Computed values

compound  symmetry  method  net magnetic moment μ [μB per atom]
CuMg₂GaSe₄  I4̄2m  r²SCAN  0.00
Th₄Ge₃Bi  Cmcm  r2SCAN+rVV10  0.00
Bi₃Ge₅O₁₂(BO₃)(TeO₃)  P1  r2SCANh  0.00
La₂NF  R3̄m  r²SCAN  0.00
BaLaMg₄Cu₁₈  P6̄m2  r²SCAN  0.00
hexagonal yttrium indium oxide  P6₃cm  HSE  0.00
HgMo₂Te₄  R3̄m  HSE06+D3  0.00
GaSiS  R3̄m  optB86b-vdW  0.00